Computed values

- Al$_8$AsN$_7$ in F$\bar{4}$3m, #216: SCAN+rVV10 E$_{mix}$ (ref. AlAs and AlN, both F$\bar{4}$3m) 271.3 meV atom⁻¹